{"compound": "α-cristobalite SiO2(101) with 2.4 OSiMe3 and 2.4 OH per nm²", "system": "surface O atom (bonded to 2 Si, and to S of the adsorbate; 2.7 Å below the adsorbate-free surface's top heavy atom) beside adsorbed atomic S, coverage 0.61 per nm²", "method": "r2SCAN+rVV10", "remark": "one of several forms of this termination; at best metastable, as a reacted form is lower", "shortest bond length O-Si [Å]": 1.70, "longest bond length O-Si [Å]": 1.79, "bond length O-S (to the adsorbate) [Å]": 1.81}